{"formula": "zinc-blende SeZn", "sg": "F-43m", "case": "+1.5% uniaxial strain parallel to [001]", "xc": "PET-OMat-S (machine-learned potential)", "strain energy E_s [meV per atom]": 0.884, "uniaxial stress (tension positive) [GPa]": 0.781}
{"formula": "berndtite (S2Sn)", "sg": "P-3m1", "case": "-1% uniaxial strain parallel to [1-100]", "xc": "r²SCAN+D3(BJ)", "strain energy E_s [meV per atom]": 0.940, "uniaxial stress (tension positive) [GPa]": -1.272}
{"formula": "AlB5N6", "sg": "P3m1", "case": "(0001) biaxial strain, ε = +1.5%", "xc": "PBEsol", "strain energy E_s [meV per atom]": 7.505, "average of the two in-plane principal stresses (tension taken as positive) [GPa]": 11.95}
{"formula": "delafossite AlCuO2", "sg": "R-3m", "case": "-1% uniaxial strain parallel to [0001]", "xc": "rigid-ion Morse (force field)", "strain energy E_s [meV per atom]": 2.440, "uniaxial stress (tension positive) [GPa]": -8.028}
{"formula": "C4Cs2KPt2Rb", "sg": "Cm", "case": "(010) biaxial strain, ε = -2%", "xc": "r2SCAN", "strain energy E_s [meV per atom]": 11.97, "average of the two in-plane principal stresses (tension taken as positive) [GPa]": -3.634}
{"formula": "TeSe2", "sg": "R-3m", "case": "+3% biaxial strain in the (0001) plane", "xc": "vdW-DF-C09", "strain energy E_s [meV per atom]": 11.75, "average of the two in-plane principal stresses (tension taken as positive) [GPa]": 2.204}
{"formula": "Hf3PtSe8", "sg": "P-3m1", "case": "(0001) biaxial strain, ε = -0.8%", "xc": "rVV10", "strain energy E_s [meV per atom]": 1.377, "average of the two in-plane principal stresses (tension taken as positive) [GPa]": -1.120}
{"formula": "Mo2S4Te2W", "sg": "Cm", "case": "-1% uniaxial strain parallel to [010]", "xc": "rVV10", "strain energy E_s [meV per atom]": 1.091, "uniaxial stress (tension positive) [GPa]": -1.647}
{"formula": "lime (CaO)", "case": "(111) biaxial strain, ε = -0.8%", "xc": "PBEsol", "strain energy E_s [meV per atom]": 1.347, "average of the two in-plane principal stresses (tension taken as positive) [GPa]": -2.014}
{"formula": "ordered GaTe0.25S0.75", "sg": "P3m1", "case": "(0001) biaxial strain, ε = -1.5%", "xc": "PET-MAD-S 1.6+D3(BJ) (machine-learned potential)", "strain energy E_s [meV per atom]": 4.061, "average of the two in-plane principal stresses (tension taken as positive) [GPa]": -1.908}
{"formula": "BeHg3S4", "sg": "I-42m", "case": "(001) biaxial strain, ε = -1%", "xc": "PET-OMAD-S (machine-learned potential)", "strain energy E_s [meV per atom]": 0.901, "average of the two in-plane principal stresses (tension taken as positive) [GPa]": -0.661}
{"formula": "CsF6I", "sg": "R-3", "case": "(10-10) biaxial strain, ε = +2%", "xc": "r2SCAN", "strain energy E_s [meV per atom]": 1.324, "average of the two in-plane principal stresses (tension taken as positive) [GPa]": 0.502}
{"formula": "Ga2HfMgO6", "sg": "R3", "case": "-2.4% uniaxial strain parallel to [11-20]", "xc": "MACE-MPA-0 (machine-learned potential)", "strain energy E_s [meV per atom]": 3.902, "uniaxial stress (tension positive) [GPa]": -4.704}
{"formula": "Al3As2B2P3", "sg": "R3m", "case": "(0001) biaxial strain, ε = +0.75%", "xc": "MACE-MPA-0 (machine-learned potential)", "strain energy E_s [meV per atom]": 1.218, "average of the two in-plane principal stresses (tension taken as positive) [GPa]": 1.439}
{"formula": "Al4N3P", "sg": "Pm", "case": "+3% biaxial strain in the (001) plane, other dimensions held", "xc": "LDA", "strain energy E_s [meV per atom]": 23.43, "average of the two in-plane principal stresses (tension taken as positive) [GPa]": 9.717}
{"formula": "BiCsNa2", "sg": "Pmmn", "case": "-1.5% axial strain along [010] at fixed cross-section", "xc": "MACE-MPA-0 (machine-learned potential)", "strain energy E_s [meV per atom]": 0.529, "uniaxial stress (tension positive) [GPa]": -0.279}
{"formula": "As3B4GaPSb", "sg": "P1", "case": "-2.4% axial strain along [100] at fixed cross-section", "xc": "r2SCAN", "strain energy E_s [meV per atom]": 6.566, "uniaxial stress (tension positive) [GPa]": -5.676}
{"formula": "AlNbO4", "sg": "Pnc2", "case": "+2.4% uniaxial strain parallel to [100]", "xc": "r2SCAN", "strain energy E_s [meV per atom]": 5.880, "uniaxial stress (tension positive) [GPa]": 7.799}
{"formula": "ordered Sc0.5Al0.5N", "sg": "R-3m", "case": "+4.5% [1-100]/[11-20] shear strain", "xc": "MACE-MPA-0 (machine-learned potential)", "strain energy E_s [meV per atom]": 9.825, "τ [GPa]": 6.983}
{"formula": "MgCd4Te5", "sg": "I-4m2", "case": "-2% biaxial strain in the (001) plane", "xc": "PBEsol", "strain energy E_s [meV per atom]": 3.459, "average of the two in-plane principal stresses (tension taken as positive) [GPa]": -0.828}
{"formula": "GaN", "sg": "R3m", "case": "(0001) biaxial strain, ε = -1.6%", "xc": "GFN1-xTB (tight binding)", "strain energy E_s [meV per atom]": 4.591, "average of the two in-plane principal stresses (tension taken as positive) [GPa]": -3.637}
{"formula": "CuAl2-type CuIn2", "case": "+1.5% [001]/[100] shear strain", "xc": "MACE-MPA-0 (machine-learned potential)", "strain energy E_s [meV per atom]": 0.175, "τ [GPa]": 0.184}
{"formula": "InBiO2", "sg": "P63/mmc", "case": "-3.6% biaxial strain in the (11-20) plane", "xc": "r2SCAN", "remark": "doubtful", "strain energy E_s [meV per atom]": 29.72}
{"formula": "rock-salt CdS", "sg": "Fm-3m", "case": "+3% biaxial strain in the (111) plane", "xc": "r2SCAN", "strain energy E_s [meV per atom]": 14.17, "average of the two in-plane principal stresses (tension taken as positive) [GPa]": 3.827}
{"formula": "BaBi2O4", "sg": "C2/m", "case": "(100) biaxial strain, ε = +2.4%", "xc": "PET-OMAD-S+D3(BJ) (machine-learned potential)", "strain energy E_s [meV per atom]": 5.398, "average of the two in-plane principal stresses (tension taken as positive) [GPa]": 1.943}
{"formula": "CrSe4Te2W2", "sg": "P3m1", "case": "-3.6% uniaxial strain parallel to [0001]", "xc": "rVV10", "remark": "not the ground state; doubtful", "strain energy E_s [meV per atom]": 5.703, "uniaxial stress (tension positive) [GPa]": -2.419}
{"formula": "CsCl-type CoGa", "case": "+4.5% [001]/[110] shear strain", "xc": "SevenNet-l3i5 (machine-learned potential)", "strain energy E_s [meV per atom]": 6.299, "τ [GPa]": 3.804}
{"formula": "AlGa2N3", "sg": "P3m1", "case": "+2% uniaxial strain parallel to [0001]", "xc": "r2SCAN", "strain energy E_s [meV per atom]": 5.294, "uniaxial stress (tension positive) [GPa]": 7.859}
{"formula": "wurtzite GaP", "case": "(11-20) biaxial strain, ε = -0.75%", "xc": "PET-MAD-S 1.6 (machine-learned potential)", "strain energy E_s [meV per atom]": 1.225, "average of the two in-plane principal stresses (tension taken as positive) [GPa]": -1.320}
{"formula": "alpha-O7V2Zn2", "sg": "C2/c", "case": "-0.5% uniaxial strain parallel to [001]", "xc": "PBEsol", "strain energy E_s [meV per atom]": 0.115, "uniaxial stress (tension positive) [GPa]": -0.548}
{"formula": "Al4NP2Sb", "sg": "P-4m2", "case": "(110) biaxial strain, ε = +0.8%", "xc": "PBEsol", "strain energy E_s [meV per atom]": 1.079, "average of the two in-plane principal stresses (tension taken as positive) [GPa]": 1.115}
{"formula": "AlGaN2", "sg": "R3m", "case": "+1.6% biaxial strain in the (0001) plane", "xc": "LDA", "strain energy E_s [meV per atom]": 7.697, "average of the two in-plane principal stresses (tension taken as positive) [GPa]": 7.427}